Q: What does harmonic transition-state theory on RPBE//rev-vdW-DF2 give for the reaction H2* → 2 H* on Si-terminated tetragonal WSi2(112)?
A: The log10(kf/s⁻¹) at 200 °C is 2.5, the log10(kf/s⁻¹) at 300 °C is 3.7, the log10(kf/s⁻¹) at 400 °C is 4.5, the base-10 logarithm of the per-site reverse rate constant in s⁻¹ at 300 °C and unit coverages is -2.0 and the log10 of the reaction probability per gas-surface collision at 300 °C is -8.3.

Q: What does r²SCAN+rVV10 give for the reaction Si-H + HBr → Si-Br + H2 of one molecule with one Si-H bond in hydrogenated amorphous silicon nitride (SiN:H) with 20% H (modelled as Si44N62H26) (at one 1.48 Å bond picked for a low product, with the attacked Si bonded to 1 H and 3 N, and the leaving H to 1 Si, at the transition state) (remark: the glass is a bond-switching model)?
A: The magnitude of the imaginary frequency with all other glass atoms fixed is 525 cm^-1, the r(Si_attacked–H_leaving) is 1.78 Å, the Si–Br distance (attacked atom to the molecule's Br) is 3.00 Å, the distance of the transferred hydrogen atom from the molecule's bromine atom is 1.91 Å and the r(H···H) between the transferring and leaving atoms is 0.86 Å.

Q: What does PBEsol give for titanium on a lattice site in fcc cobalt (remark: the same calculation in RPBE missed its lab check)?
A: The V_rel is 2.9 Å³, the rate of change of formation energy with (111) in-plane biaxial tensile strain is -64 meV/% and the strain derivative of the defect formation energy under uniaxial tension along [100] is -12 meV/%.

Q: What does PBEsol ΔSCF on r²SCAN+rVV10 geometries give for a Hf atom (in Cl3Hf; bonded to 3 Cl, and to N of the surface) of the adsorbed product of the step HfCl4 → HfCl3* + Cl* on bare TiN (100) substrate (at a coverage of 0.86/nm²) (remark: not checked against measurements; the program warned about the relaxation's electronic state; the product may have lower forms; less sure for a transition metal in a compound)?
A: The hafnium 4f7/2 core-electron binding energy shift (ΔCEBE) from Hf bonded to 4 Cl in gaseous HfCl4, after addition of the work function of the surface without adsorbate is -5.26 eV.

Q: What does rev-vdW-DF2 on r²SCAN+rVV10 geometries give for one Ar atom in silicon (amorphous, hydrogenated, 10 at.% H, cell formula H12Si108) (remark: not checked against measurements; a learned potential made the glass)?
A: The ΔE_sol (free gas → lowest-energy site, negative if exothermic, median over 5 cells) is 0.11 eV.

Task: estimate the r²SCAN result for Σ5 (310)[001] symmetric tilt grain boundary in fcc Rh.
Answer: distance from the centre of the largest interstitial void to the nearest atomic nucleus 2.08 Å

Task: estimate the rev-vdW-DF2 result for Al_W in free-standing monolayer 2H-WS2 (remark: such values missed their lab check).
Answer: charge-state transition level (−/2−) referenced to the VBM 1.92 eV, charge-state transition level (−/2−) under the CBM -0.06 eV and (-1/-2) charge transition level relative to the vacuum level -4.01 eV

Task: estimate the r²SCAN with HSE06 band edges result for the gold interstitial in monoclinic zirconium dioxide (remark: a lower state may be missing; spin-orbit coupling matters here, and is left out; less sure for a partly filled d or f shell; the carriers may be the host's own; the host's gap may be too narrow).
Answer: charge-state transition level (+/−) referenced to the VBM 3.60 eV and charge-state transition level (+/−) under the CBM 1.61 eV

Q: What does ωB97M-V//ωB97X-D3(BJ) give for gaseous RuBr3 (name: ruthenium tribromide) (remark: not checked against measurements)?
A: The ionisation energy (vertical) is 9.40 eV, the vertical electron affinity is 3.25 eV, the AEA is 3.95 eV and the anion VDE is 4.38 eV.

Task: estimate the HSE06 result for the titanium interstitial in beta-silicon nitride (P63/m, #176) (M_tot = 2 μ_B at q = +2, M_tot = 3 μ_B at q = +1) (remark: such values missed their lab check).
Answer: free-to-bound emission linewidth at 0 K (electron capture in charge state +2) 0.52 eV and emission bandwidth at 0 K for hole capture by a center of charge +1 0.53 eV

Task: estimate the r²SCAN+rVV10 result for a coherently strained Zr film on bare TiC(100) (1 ML film).
Answer: WF 4.14 eV, nearest-neighbour distance between first-layer atoms and substrate C atoms 2.21 Å, average Bader charge of the first-layer atoms 0.37 e, size of the outermost atomic layer's Hirshfeld spin moment, per atom 0.98 μB and d-band center of the top layer relative to the Fermi level 1.63 eV

Task: estimate the scalar-relativistic PBE0 result for an isolated Cr⁰–Os⁰ atom pair (classical trajectories on the repulsive branch of the lowest potential curve found, at the stated c.m. energy) (remark: not checked against measurements).
Answer: σMT(E = 100 eV) 3.90 Å², σMT(E = 300 eV) 2.61 Å², σMT(E = 1000 eV) 1.53 Å² and σMT(E = 3000 eV) 0.843 Å²